DFT results

When a neutral H interstitial in In7P3As4 in Imm2 (28-atom cell, from the pure elements) is calculated with r2SCAN (remark: doubtful), the formation enthalpy is 1.65 eV. When a neutral O interstitial in InGa2Al2N5 in #44 (30-atom cell, from the pure elements) is calculated with HSE06, the formation enthalpy is 1.31 eV. When a neutral H vacancy defect in Rb3PoH in #166 (35-atom cell, from the pure elements) is calculated with LDA (remark: doubtful: it includes the strain energy of another functional's geometry), the formation enthalpy is 1.52 eV. When a neutral Mo-on-Ge antisite defect (site 3 of 3) in ordered MoGe0.75Si1.25 in #99 (48-atom cell, from the pure elements) is calculated with HSE06 (remark: doubtful: it includes the strain energy of another functional's geometry), the formation enthalpy is 3.08 eV. When a neutral N vacancy defect (site 1 of 3) in Hf6CN5 in #10 (24-atom cell, from the pure elements) is calculated with r2SCAN (remark: doubtful), the formation enthalpy is 3.69 eV. When a neutral Pd-on-Pt antisite defect in PtPd4Cu3 in #51 (32-atom cell, from the pure elements) is calculated with r2SCAN+SOC (remark: doubtful: it includes the strain energy of another functional's geometry), the formation enthalpy is 0.13 eV. When a neutral Al vacancy defect in Sr2AlGeAs in #2 (30-atom cell, from the pure elements) is calculated with HSE06 (remark: doubtful: it includes the strain energy of another functional's geometry), the formation enthalpy is 1.37 eV. When a neutral La vacancy in CaLaCuSSe2 in Cmcm (36-atom cell, from the pure elements) is calculated with MACE-MPA-0 (machine-learned potential), the formation enthalpy is 5.09 eV. We ran PBEsol on a neutral In-on-Pt antisite (site 2 of 3) in La2Pt4InSi3 in P-4m2 (30-atom cell, from the pure elements) and found that its formation enthalpy is 1.63 eV. When a neutral Li interstitial in BaIrRhO6 in #149 (27-atom cell, from the pure elements) is calculated with LDA (remark: doubtful: it includes the strain energy of another functional's geometry), the formation enthalpy is -2.77 eV. When a neutral Mo-on-Hf antisite defect in HfTiMo2N2 in #6 (24-atom cell, from the pure elements) is calculated with r2SCAN, the formation enthalpy is 1.80 eV. When a neutral Zr vacancy defect (site 2 of 3) in YZr5N6 in #12 (36-atom cell, from the pure elements) is calculated with MACE-MPA-0 (machine-learned potential), the formation enthalpy is 2.91 eV. When a neutral S vacancy defect (site 2 of 2) in In6TeS2Se3 in #8 (36-atom cell, from the pure elements) is calculated with LDA (remark: doubtful: it includes the strain energy of another functional's geometry), the formation enthalpy is 2.74 eV. When a neutral Au vacancy defect in Pd5AuAs in #123 (28-atom cell, from the pure elements) is calculated with r2SCAN, the formation enthalpy is 1.74 eV. When a neutral Mg interstitial in Ca2MgPt7P3 in I-4m2 (26-atom cell, from the pure elements) is calculated with PBEsol, the formation enthalpy is -0.14 eV. When a neutral Pt vacancy (site 2 of 2) in FePt3Ni12 in I4/mmm (32-atom cell, from the pure elements) is calculated with MACE-MPA-0 (machine-learned potential), the formation enthalpy is 1.84 eV. We ran r2SCAN on a neutral Pb vacancy defect (site 2 of 4) in Pb4Sn2Se5Te in #156 (36-atom cell, from the pure elements) and found that its formation enthalpy is 1.66 eV. When a neutral H vacancy defect in Fr2PdH6 in #225 (36-atom cell, from the pure elements) is calculated with HSE06, the formation enthalpy is 0.85 eV. When a neutral Ge vacancy (site 7 of 13) in Sn3Ge13 in Cm (48-atom cell, Sn-rich) is calculated with r2SCAN (remark: doubtful: a label or description may not fit the structure that was computed), the formation enthalpy is 2.36 eV. When a neutral O interstitial in chromium disulfide in #160 (48-atom cell, S-rich) is calculated with r2SCAN+D3(BJ), the formation enthalpy is -0.52 eV. We ran HSE06 on a neutral Y vacancy (next to 4 Bi and 2 S) in Y5Bi4S in I4/m (30-atom cell, from the pure elements) (remark: doubtful: it includes the strain energy of another functional's geometry) and found that its formation enthalpy is 2.32 eV. We ran SCAN+rVV10 on a neutral Al vacancy defect (next to 3 Ni and 3 Pd) in Zr2Pd3NiAl2 in #156 (32-atom cell, from the pure elements) (remark: doubtful: it includes the strain energy of another functional's geometry) and found that its formation enthalpy is 3.42 eV. We ran r2SCAN+D3(BJ) on a neutral Ga-on-B antisite in Ga2BN3 in Imm2 (30-atom cell, from the pure elements) (remark: doubtful: it includes the strain energy of another functional's geometry) and found that its formation enthalpy is 0.75 eV. We ran r2SCAN+D3(BJ) on a neutral In vacancy defect (next to 2 As and 2 P) in In5N2PAs2 in #44 (30-atom cell, from the pure elements) and found that its formation enthalpy is 3.53 eV. We ran OFR2 on a neutral As-on-Ni antisite defect in Nb4NiAs in #124 (24-atom cell, from the pure elements) (remark: doubtful: it includes the strain energy of another functional's geometry) and found that its formation enthalpy is -1.13 eV. When a neutral B vacancy in Fe7NiB4 in Amm2 (36-atom cell, from the pure elements) is calculated with r2SCAN+rVV10 (remark: doubtful: it includes the strain energy of another functional's geometry), the formation enthalpy is 1.46 eV. We ran r2SCAN on a neutral Pt-on-Rh antisite defect in Sc2Rh4Pt2B in #139 (36-atom cell, from the pure elements) and found that its formation enthalpy is -0.43 eV. When a neutral La-on-Bi antisite defect (site 1 of 2) in LaBi2AlO6 in #146 (30-atom cell, from the pure elements) is calculated with r2SCAN+rVV10, the formation enthalpy is -5.82 eV. We ran r2SCAN on a neutral Cu-on-As antisite defect in RbNaCuAs in #11 (32-atom cell, from the pure elements) and found that its formation enthalpy is 3.86 eV. When a neutral Ge-on-Co antisite defect in PdPtCo2Ge2 in #99 (24-atom cell, from the pure elements) is calculated with r2SCAN+rVV10, the formation enthalpy is 0.54 eV. When a neutral Rh vacancy defect in LaRhAsO in #129 (32-atom cell, from the pure elements) is calculated with PBEsol, the formation enthalpy is 1.29 eV. We ran PET-OMAD-S (machine-learned potential) on a neutral Pt vacancy defect (next to 2 Ag and 10 Pt) in Pt13Ag3 in #187 (48-atom cell, Pt-rich) and found that its formation enthalpy is 1.23 eV.